Q: What does PET-OMAD corrected by PBEsol, by classical dynamics give for V2BeO6 (No. 139) (temperature: 800)?
A: The mean linear thermal expansion from 300 K to 800 K in dynamics under a potential corrected by DFT is -10.6 10⁻⁶/K.